First-principles data

Task: estimate the DFT (PBEsol) result for 10 µm of 3C-AlN, doped to 2e16 cm⁻³.
Answer: ΔE_f relative to the binaries 22.7 meV/atom

Task: estimate the DFT (PBEsol) result for a 7 µm zinc-blende AlGa3N4 layer doped at 1×10¹⁶ cm⁻³.
Answer: ΔE_f relative to the binaries 11.9 meV/atom

Q: What does DFT (PBEsol) give for a doped AlGaAs2 layer (d = 1 µm, N = 1·10¹⁵ cm⁻³)?
A: The ΔE_f relative to the binaries is 4.4 meV/atom.

Q: What does DFT (PBEsol) give for 10 um 3C-SiC with 2E15/cm3 doping?
A: The ΔE_f relative to the binaries is 0.0 meV/atom.